formula; space group; system; functional; remark; result
amorphous mixed oxide of indium, gallium and zinc in the atomic proportions 2:1:1; -; "O atom (bonded to 1 In and 2 Ga; 2.69 Å from the defect) at an O vacancy holding two H (charge +2; as one H on metal and a hydroxyl; the missing O was bonded to 3 In; nearest metals In at 1.9 Å, In at 2.1 Å, In at 2.3 Å, In at 3.1 Å and Ga at 3.3 Å)"; r2SCAN; "such values missed their lab check; a learned potential made the glass"; "¹⁷O NMR quadrupolar coupling parameter C_Q 3.48 MHz; asymmetry parameter of the nuclear quadrupole interaction 0.27"
neutral F atom interacting with a neutral V atom in vacuum; -; lowest electronic state found, spin-unrestricted; scalar-relativistic r2SCAN; -; "spin-squared expectation value ⟨S²⟩ at 0.125 Å 2.00; spin-squared expectation value ⟨S²⟩ at 0.15 Å 2.00; spin-squared expectation value ⟨S²⟩ at 0.2 Å 0.18; spin-squared expectation value ⟨S²⟩ at 0.25 Å 0.00; spin-squared expectation value ⟨S²⟩ at 0.3 Å 0.00; spin-squared expectation value ⟨S²⟩ at 0.35 Å 0.00"
gas-phase electron-impact dissociative ionization e + SiFClBr₂ → SiClBr₂⁺ + F + 2e; -; -; ωB97M-V//ωB97X-D3(BJ); not checked against measurements; thermochemical onset at 0 K 14.10 eV
CH₃ adsorbed on the Mo(110) surface at an ethylbenzene precoverage of 1.7 nm⁻²; -; 1.75 nm² cell, PhEt: ethylbenzene; RPBE//rev-vdW-DF2; "the same calculation in rev-vdW-DF2 missed its lab check on clean surfaces; the search may have missed a lower arrangement of the layer; the clean surface's cell may differ in width"; shift in adsorption energy vs. the clean surface (positive if weaker) 0.22 eV
baddeleyite (zirconium dioxide); -; Si_Zr defect, charge +1, spin 1/2, about C1 symmetry, nucleus: Zr with 7 O at 2.08 to 2.19 Å, 2.08 Å from the atom with the most spin; PBEsol on HSE06 geometries; -; "quadrupole interaction constant eQV_zz/h for zirconium-91 -37.3 MHz; atomic spin population (Voronoi partitioning) -0.017 electrons"
In₂O₃ in the amorphous state; -; "O atom (bonded to 3 In; 3.24 Å from the defect) at an O vacancy holding two H (charge 0; as two H on metals; the missing O was bonded to 4 In; nearest metals In at 2.0 Å, In at 2.1 Å, In at 2.9 Å, In at 3.2 Å and In at 3.6 Å)"; r2SCAN; "not checked against measurements; a learned potential made the glass; the structure isn't a minimum in HSE06; with the core hole its sign may differ"; "O 1s BE shift (initial state only) vs. mean O BE of the defect-free film -0.54 eV; initial-state chemical shift of the O 1s XPS binding energy from the same atom's defect-free value -0.26 eV"
amorphous InGaZnO₄ generated with a cooling rate of 3 K/ps; -; "O atom (bonded to 2 In and 2 Zn; 2.17 Å from the defect) at interstitial H (charge -1; as H on metal; nearest metals In at 1.8 Å, Zn at 1.9 Å, Zn at 2.1 Å, Zn at 2.3 Å and In at 3.2 Å)"; HSE06 on r2SCAN geometries; "such values missed their lab check; a learned potential made the glass; usually not the lowest form at this charge; includes a lasting rearrangement of the glass"; ¹⁷O NMR quadrupolar coupling parameter C_Q 3.30 MHz
4H-silicon carbide; -; Vac_Si-O_C associate, on the hexagonal site of C and the quasi-cubic site of Si, net spin 1 μB at charge +1 and 2 μB at charge 0; DD-r2SCAN; "may be a broken-symmetry spin state; such barriers missed their lab check, and real ones can be far lower"; "classical barrier to hole trapping by the defect in charge state 0, from configuration-coordinate curves 0.76 eV; Eb (Marcus), hole capture, q = 0 0.81 eV"
bare Ru(0001); -; "reaction [C5H14NSi]* + Ti(NMe2)4 → NMe2* + [C5H14NSi]Ti(NMe2)3* (Ti(NMe2)4 = tetrakis(dimethylamido)titanium) at a full inhibitor layer of (dimethylamino)trimethylsilane (bound by SiMe3(NMe2) → SiC5H14N* + ½ H2; 1.9 per nm²), 1.57 nm² cell"; rev-vdW-DF2//r2SCAN+rVV10; "not checked against measurements; from a constrained structure, not a true saddle"; "apparent barrier (transition state vs. separated reactants) 1.89 eV; activation energy from the adsorbed state 2.47 eV"
orthorhombic RhTaTe₄; Pmn2₁, No. 31; r2SCAN structure, axes a < b < c; r2SCAN; "without dispersion, so weakly bound layers or chains may lie too far apart; its Fermi surface is small, so slight doping could change this greatly"; Fermi velocity averaged over the Fermi surface 2.70 ×10⁵ m/s
a-SiO₂ slab with 4.1 surface OH per nm²; -; "H2O adsorbed on a full inhibitor layer of (dimethylamino)trimethylsilane (bound by SiMe3(NMe2) + H* → SiC3H9* + C2H7N; 2.8 per nm²), 1.45 nm² cell"; r2SCAN+rVV10; "one patch of a glass that a learned potential made; the slab has a lower form"; "nearest-neighbor distance from the molecule's O to surface H 1.80 Å; nearest-neighbor distance from the molecule's H to surface O 1.96 Å; net Bader charge on the adsorbed molecule 0.01 e"
AlOF (amorphous); -; reaction Al* + 3 F* + 2 pyridine(g) → Al vacancy + AlF3(py)2(g) (py = pyridine) at a top Al atom (originally bonded to 4 F and 2 O), in a rebuilt form of the surface, 1.39 nm² cell; rev-vdW-DF2//r2SCAN+rVV10; "not checked against measurements; one site of one small amorphous model"; overall energy of reaction per atom etched 2.07 eV